r2SCAN+D3(BJ) predicts that a sheet of TiMoS4 [Cm] (2 layers) (remark: doubtful) has an E_vac − E_VBM of 6.34 eV. HSE06 predicts that the (110) surface plane of K₂Li₂SnTe₄ [Fmm2] (8.6 Å film) has an E_vac − E_VBM of 6.07 eV. HSE06 gives the (010) surface plane of Hg₃S₂Te [Cc] (19.4 Å film) an E_vac − E_VBM of 5.65 eV. PBEsol predicts that the (112̄0) surface plane of Cs₃K₂AuAs₂ [R3̄m] (14.9 Å film) has an E_vac − E_VBM of 2.26 eV.